compound, case, method, remark, result
α-GaN, "Al_Ga-N_i, charge state +1, S = 1, approximately Cs symmetry", PBEsol on HSE06 geometries, -, net spin on all the Al atoms 0.04 electrons; net spin on all the Ga atoms 0.15 electrons; net spin on all the N atoms 1.80 electrons
Mo(110) with 0.9×10¹⁴ Br/cm² on its terrace, "etch step *Mo + *Br → MoBr(g) (the Mo is an adatom, and takes Br from the terrace), 1.12 nm² supercell", RPBE//r2SCAN+rVV10, not checked against measurements; a higher saddle may lie on the way; a lower path may exist; the open-shell product is less sure, "overall barrier (largest rise from any state to a later one, desorption included) 4.84 eV"